Calculated properties

Task: estimate the DFT-PBEsol result for InSH [P6̄m2].
Answer: density of states within about 0.2 eV of the Fermi level 0.308 states/eV per atom and mean Fermi velocity 5.498 10⁵ m/s

Task: estimate the DFT-HSE06 result for Al₅NP₃As [R3m] (remark: doubtful: it includes the strain energy of another functional's geometry).
Answer: formation energy -0.62 eV/atom

Q: What does mBJ give for CuAl₃As₂Se₂ [P4̄m2]?
A: The hole mass (harmonic mean over directions) is 0.705 m_e.

Task: estimate the DFT-PBEsol result for Sc₂InY₃N₆ [P3̄m1].
Answer: hole mass (harmonic mean over directions) 0.549 m_e, shear modulus (Hill average) 118.0 GPa, Young's modulus (Hill average) 291.5 GPa, elastic constant C11 355.9 GPa and elastic constant C12 104.2 GPa